1. Ba2Pd4SnAs3 (space group P-4m2): DFT (r2SCAN) volume 21.9 Å³/atom
2. ordered Rb0.25Na0.75O2 (space group I4/mmm): DFT (r2SCAN) spontaneous magnetization 0.26 T, DOS spin polarization at EF -100 %
3. CaRhGe2 (space group Immm): DFT (r2SCAN) color coordinate L* 75, a* value 0.00, CIELAB yellow-blue coordinate b* 5, C*ab 5
4. Sr2Ir4AlGe3 (space group P-4m2): DFT (r2SCAN) (ρλ)_max (worst transport axis) 31.6 ×10⁻¹⁶ Ω m²
5. ScCuAu4Zn2 (space group R-3m): DFT (r2SCAN) PDOS(EF) of scandium 3d orbitals per eV per atom of Sc 0.81, PDOS(EF) of copper 3d orbitals per eV per atom of Cu 0.095, PDOS(EF) of gold 5d orbitals per eV per atom of Au 0.067, PDOS(EF) of zinc 3d orbitals per eV per atom of Zn 0.006
6. Na3HfF8 (space group Cmcm): DFT (r2SCAN) volume 15.3 Å³/atom
7. YbFeNiGe2 (space group I-4m2): DFT (r2SCAN) Fermi-level density of states 0.92 per eV per atom
8. NaSrNpBr6 (space group P-31c): r2SCAN+rVV10 shifted to the HSE06 gap ordinary refractive index at 589 nm 1.77, refractive index along the c axis at 589 nm 1.75
9. Ti3IrAl2N (space group Fd-3m): DFT (r2SCAN) bare Drude plasma energy 2.39 eV, energy of the lowest-lying plasmon 19.23 eV, negative of the ratio of the real to the imaginary part of the permittivity at 633 nm 0.16, percentage of solar radiation absorbed by an opaque slab 43 %, visible light transmittance of a 10 nm film 29 %, ⟨ε2^inter⟩ (800–2500 nm) 42
10. (NO2)TaF6 (space group Cmmm): r2SCAN+rVV10 shifted to the HSE06 gap E_onset (direct absorption, α = 1/μm) 6.25 eV, computed offset of the absorption onset above the band gap 0.19 eV, E_onset (direct absorption, α = 10/μm) 6.74 eV, direct contribution to the absorption coefficient at 589 nm 0.00 per μm, ideal solar cell efficiency η (thickness L = 0.5 μm, direct absorption) 0.0 %
11. FeNi3Pt (space group P-1): DFT (r2SCAN) local magnetic moment on Fe 3.15 Bohr magnetons, local magnetic moment on Pt 0.38 Bohr magnetons
12. LaYIn3 (space group Cmcm): DFT (r2SCAN) computed band gap Eg 0.00 eV
13. La21Mn8C12Sb7 (space group Fm-3m): DFT (r2SCAN) N(EF) including spin-orbit coupling 0.50 per eV per atom
14. Ba2ScPd3Sb4 (space group P-4m2): r2SCAN+rVV10 bare plasma frequency ωpl 2.71 eV, Fermi velocity vF (rms) 4.62 ×10⁵ m/s, ρ0 × λ 38.5 ×10⁻¹⁶ Ω m², min. plasma freq. 1.24 eV, maximum Drude plasma frequency 3.20 eV, ρ0λ along the best axis 29.1 ×10⁻¹⁶ Ω m²
15. Nb2MoFe (space group P4/mmm): DFT (r2SCAN) net magnetization 0.33 Bohr magnetons per atom
16. RbVO2(SO4)·3H2O (space group P21): hybrid DFT (HSE06) computed band gap Eg 4.69 eV
17. Li3Ca3Bi2Sb (space group P-62m): r2SCAN+rVV10 enthalpy of formation -1.00 eV/atom
18. BaEu(CN2)Br2 (space group Cm): DFT (r2SCAN) local magnetic moment on Eu 6.80 Bohr magnetons
19. C9H8N2O (space group P21): r2SCAN+rVV10 first-neighbor distance r(C–H) 1.08 Å, first-neighbor distance r(C–O) 1.23 Å, first-neighbor distance r(C–N) 1.33 Å, C–C nearest-neighbor distance 1.36 Å
20. MgGa2I8 (space group C2/m): r2SCAN shifted to the HSE06 gap with spin–orbit coupling index of refraction for b-polarized light (589 nm) 2.11, principal refractive index at 589 nm (23° from a) 2.20, n at 589 nm along the indicatrix axis 21° from the crystallographic c axis 2.24
21. Ni7Pd5 (space group C2/m): DFT (r2SCAN) elastic modulus c46 -1.5 GPa
22. Nb2NiSe4S2 (space group C2/m): r2SCAN+rVV10 occupied S 3p band centre relative to EF -3.69 eV
23. Ba2SrB18 (space group P4/mmm): DFT (r2SCAN) G-modulus 132 GPa, Young's modulus (Y) 307 GPa, Poisson's coefficient ν 0.16, theoretical density 4.04 g/cm^3, hydrostatic bulk modulus 151 GPa, AU 0.51
24. TmV6Sn6 (space group P6/mmm): DFT (r2SCAN) enthalpy of formation -0.26 eV/atom
25. UTe4Cl6 (space group C2/m): hybrid DFT (HSE06) computed band gap Eg 0.86 eV
26. CH6ClNO (space group Pbcm): r2SCAN+rVV10 magnitude of e²qQ/h at the Cl site 7.21 MHz, highest Cl NQR frequency 3.62 MHz
27. FeSi-type PtAl: DFT (r2SCAN) Pt 5d orbital occupancy per atom 9.1, occupied Pt 5d band centre relative to EF -3.98 eV, Al 3p orbital occupancy per atom 2.2, occupied Al 3p band centre relative to EF -4.60 eV
28. Rb2VSe3 (space group C2/m): r2SCAN+rVV10 hole effective mass along [010] 2.0 m_e, effective hole mass along the crystallographic c axis 25 m_e
29. CsCuCdF6 (space group Imma): DFT (r2SCAN) volume 16.4 Å³/atom
30. TlCu2MnCl8 (space group P-1): hybrid DFT (HSE06) computed direct band gap 1.71 eV, computed E_gap with SO coupling 1.61 eV
31. VNi12Cu3 (space group P4/mmm): DFT (r2SCAN) volume 10.7 Å³/atom
32. ZrNiZn (space group P-62m): DFT (r2SCAN) volume-specific absorption cross-section σ_abs/V of a small sphere in H₂O (400–700 nm) 13 μm²/μm³, volume-specific absorption cross-section σ_abs/V of a small sphere in H₂O (700–1350 nm) 5.5 μm²/μm³